Calculated properties

Q: What does DFT (LDA) give for a neutral lead-on-tellurium antisite defect in Pb4SSe2Te (space group No. 10) (32-atom cell, μi = μi(pure element)) (remark: doubtful)?
A: The formation energy is 2.1 eV.

Q: What does PET-OMat-S (machine-learned potential) give for a neutral K vacancy (18-fold site) in K3Cu3As2 (space group R-3m) (32-atom cell, from the pure elements)?
A: The formation energy is 1.0 eV.

Q: What does DFT-r2SCAN give for a neutral sodium interstitial in Na2AgSbBr6 (space group No. 146) (30-atom cell, μi = μi(pure element))?
A: The formation energy is -0.7 eV.

Q: What does DFT-PBEsol give for a neutral scandium-on-gallium antisite defect (site 2 of 3) in Sc4PdGa3 (space group No. 25) (32-atom cell, μi = μi(pure element))?
A: The formation energy is 1.8 eV.

Q: What does r2SCAN+D4 give for a neutral vacancy on the cadmium sublattice (site 1 of 6) in Cd8S5SeTe2 (space group No. 25) (32-atom cell, μi = μi(pure element)) (remark: doubtful: it includes the strain energy of another functional's geometry)?
A: The formation energy is 3.2 eV.

Q: What does DFT (LDA) give for a neutral vacancy on the indium sublattice in ordered In0.5Al0.5I2 (space group No. 11) (24-atom cell, μi = μi(pure element)) (remark: doubtful: it includes the strain energy of another functional's geometry)?
A: The formation energy is 1.1 eV.

Task: estimate the PET-OMat-S (machine-learned potential) result for a neutral S-on-Te antisite (site 3 of 4) in Sn3Ge4S3Te4 (space group Cm) (42-atom cell, from the pure elements).
Answer: formation energy -0.2 eV

Q: What does DFT-HSE06 give for a neutral Zr vacancy (next to 3 Ni, 6 Si and 5 Zr) in Zr4NiSi4 (space group C2/m) (27-atom cell, from the pure elements) (remark: doubtful: it includes the strain energy of another functional's geometry)?
A: The formation energy is 4.3 eV.

Q: What does DFT-r2SCAN give for a neutral vacancy on the vanadium sublattice (next to 8 V) in V8Rh (space group No. 139) (27-site supercell, μ_Rh at the Rh-rich limit)?
A: The formation energy is 2.7 eV.

Task: estimate the DFT-PBEsol result for a neutral Zr vacancy (next to 6 N) in Zr8Ge2C3N3 (space group P-3m1) (48-atom cell, from the pure elements).
Answer: formation energy 3.9 eV

Q: What does r2SCAN+rVV10 give for a neutral vacancy on the magnesium sublattice in Mg3Pd2Ag3 (space group No. 189) (24-atom cell, μi = μi(pure element))?
A: The formation energy is 2.0 eV.

Q: What does PET-OMat-S (machine-learned potential) give for a neutral Sb vacancy in Sc3C2Sb (space group P63/mmc) (36-atom cell, from the pure elements)?
A: The formation energy is 1.2 eV.